Calculated properties

crystal & space group & functional & calculated energy gap [eV] \\
\hline
O₄₈OsPb₁₆Ti₃Zr₁₂ & P1 & HSE06 & 1.77 \\
Ag₂F₆In & P4₂/mnm & HSE06 & 0.00 \\